We ran ωB97M-V//ωB97X-D3(BJ) on gaseous TaO(NH2)3 (name: triamidooxotantalum) (remark: not checked against measurements) and found that its vertical ionization energy is 9.19 eV and its adiabatic ionization energy is 9.02 eV.
We ran B2GP-PLYP-D3(BJ)//ωB97X-D3(BJ) on gaseous Me2O (name: dimethyl ether) and found that its vertical ionization energy is 10.12 eV and its adiabatic ionization energy is 9.82 eV.